{"formula": "Heusler TiCu2Al", "xc": "AM05", "E_f [eV per atom]": -0.3}
{"formula": "CdZn7O8", "sg": "P3m1", "xc": "DFT-PBEsol", "E_f [eV per atom]": -1.4}
{"formula": "Ba2CdS3", "sg": "Pnma, #62", "xc": "DFT-PBEsol", "E_f [eV per atom]": -1.7}
{"formula": "LaB4C4", "sg": "P-6m2, #187", "xc": "DFT-HSE06", "remark": "doubtful: it includes the strain energy of another functional's geometry", "E_f [eV per atom]": -0.1}
{"formula": "Bi2Se5", "sg": "C2/m, #12", "xc": "DFT (LDA)", "remark": "doubtful: it includes the strain energy of another functional's geometry", "E_f [eV per atom]": -0.1}
{"formula": "Ti5Ir", "sg": "C2/m, #12", "xc": "DFT-HSE06", "remark": "doubtful: it includes the strain energy of another functional's geometry", "E_f [eV per atom]": -0.4}
{"formula": "ZrNi4Zn2Ge", "sg": "P4/mmm, #123", "xc": "DFT-PBEsol", "E_f [eV per atom]": -0.3}
{"formula": "Zr2Rh4NiIr", "sg": "Cmmm, #65", "xc": "DFT-PBEsol", "E_f [eV per atom]": -0.7}
{"formula": "UAsS", "sg": "I4/mmm, #139", "xc": "DFT-r2SCAN", "E_f [eV per atom]": -1.5}
{"formula": "NbCoSi", "sg": "R-3m, #166", "xc": "DFT-HSE06", "E_f [eV per atom]": 0.0}
{"formula": "NbW3SSe7", "sg": "Cm, #8", "xc": "PET-MAD-S 1.6 (machine-learned potential)", "remark": "doubtful: it includes the strain energy of another functional's geometry", "E_f [eV per atom]": -0.7}
{"formula": "AsS2", "sg": "Pa-3, #205", "xc": "DFT (LDA)", "E_f [eV per atom]": 0.1}
{"formula": "RuPt2AgAl4", "sg": "Pmmm, #47", "xc": "DFT-HSE06", "E_f [eV per atom]": -0.8}
{"formula": "Ru7Ir", "sg": "I4/mmm", "xc": "DFT-HSE06", "remark": "doubtful: it includes the strain energy of another functional's geometry", "E_f [eV per atom]": 0.1}
{"formula": "Sr3Al2In4", "sg": "C2/m", "xc": "DFT (LDA)", "E_f [eV per atom]": -0.5}
{"formula": "HfSn3S6Se2", "sg": "C2, #5", "xc": "DFT-PBEsol", "E_f [eV per atom]": -0.6}
{"formula": "L12 PtNi3", "sg": "Pm-3m", "case": "spins ferromagnetic", "xc": "DFT-r2SCAN", "E_f [eV per atom]": -0.1}
{"formula": "ordered InSn0.5Ge0.5Te2", "sg": "P2/m, #10", "xc": "DFT-HSE06", "remark": "doubtful: it includes the strain energy of another functional's geometry", "E_f [eV per atom]": -0.2}
{"formula": "ordered PbTe0.5S0.25Se0.25", "sg": "Cm, #8", "xc": "DFT-HSE06", "remark": "doubtful: it includes the strain energy of another functional's geometry", "E_f [eV per atom]": -0.4}
{"formula": "ordered Sr6AgAl0.5In0.5", "sg": "Cmmm, #65", "xc": "DFT-r2SCAN", "E_f [eV per atom]": -0.1}
{"formula": "Mg2Cd3ZnO6", "sg": "P2/m, #10", "xc": "DFT-r2SCAN", "E_f [eV per atom]": -1.8}
{"formula": "ordered Hf1.5Ti0.5Au3", "sg": "Amm2, #38", "xc": "r²SCAN+rVV10", "remark": "doubtful: it includes the strain energy of another functional's geometry", "E_f [eV per atom]": -0.5}
{"formula": "NbRuCu", "sg": "I4mm, #107", "xc": "DFT-PBEsol", "E_f [eV per atom]": -0.1}
{"formula": "LiSb3O8", "sg": "P21/c, #14", "xc": "DFT-HSE06", "remark": "doubtful: it includes the strain energy of another functional's geometry", "E_f [eV per atom]": -1.5}
{"formula": "IrTi4Al5", "sg": "P4/mmm", "xc": "DFT-r2SCAN", "E_f [eV per atom]": -0.6}
{"formula": "Cs3Au2I", "sg": "C2/m, #12", "case": "ordered variant in C2/m", "xc": "DFT-PBEsol", "E_f [eV per atom]": -0.7}
{"formula": "PbTi2SnO6", "sg": "Amm2, #38", "xc": "DFT-PBEsol", "E_f [eV per atom]": -2.4}
{"formula": "BaBe2NiB2O6F2", "sg": "P-3, #147", "xc": "DFT-HSE06", "E_f [eV per atom]": -2.9}
{"formula": "ordered Mg0.8Zn0.2Te", "sg": "R-3m, #166", "xc": "DFT-r2SCAN", "E_f [eV per atom]": -0.8}
{"formula": "ordered Hf0.5Zr0.5MoSi", "sg": "Pmn21, #31", "xc": "vdW-DF-cx", "remark": "doubtful: it includes the strain energy of another functional's geometry", "E_f [eV per atom]": -0.7}
{"formula": "PbSn4Se5", "sg": "C2/m, #12", "xc": "rSCAN", "remark": "doubtful: it includes the strain energy of another functional's geometry", "E_f [eV per atom]": -0.5}
{"formula": "K4IrS4", "sg": "C2/m, #12", "xc": "optB88-vdW", "remark": "not the ground state; doubtful: it includes the strain energy of another functional's geometry", "E_f [eV per atom]": -0.9}